Compound & Space group & Method & States at the Fermi level [per eV per atom] \\
\hline
InNi$_{4}$U & F$\bar{4}$3m & r²SCAN & 0.96 \\
FeTa$_{2}$ & P$\bar{3}$m1 & r²SCAN & 0.84 \\
AlGa$_{3}$V$_{4}$ & Pm & r²SCAN & 0.34 \\
Fe5Al8 & I-43m & r²SCAN & 0.39 \\
IrRuLa$_{2}$P$_{2}$O$_{2}$ & P$\bar{4}$m2 & r²SCAN & 0.15 \\
Y$_{2}$Te & Pnma & r2SCAN+rVV10 & 0.66 \\
GaCoZr & P$\bar{6}$2m & r²SCAN & 0.46 \\
AgSn2SbTe4 & P2/m & r2SCAN+rVV10 & 0.17 \\
Sr2Ni16Ga & R3m & r²SCAN & 1.01 \\
Au$_{3}$Cu$_{8}$Sc & P3m1 & r²SCAN & 0.34 \\
Sr$_{4}$Ge$_{5}$Si$_{2}$ & P2/m & r²SCAN & 0.44 \\
Cr$_{4}$ZrHf & F222 & r²SCAN & 0.47 \\
VMnSe$_{4}$ & C2/m & r2SCAN+rVV10 & 0.31 \\
IrCoLa$_{4}$ & Cmmm & r²SCAN & 0.74 \\
Al$_{3}$RuGd$_{2}$ & P6$_{3}$/mmc & r²SCAN & 0.53 \\
Al$_{3}$CoMg$_{3}$Ge$_{2}$ & P$\bar{6}$2m & r²SCAN & 0.22 \\